DFT results

According to DFT-r2SCAN, FeBe₃ (P4/mmm, no. 123) has a formation energy from the elements of -0.12 eV atom⁻¹.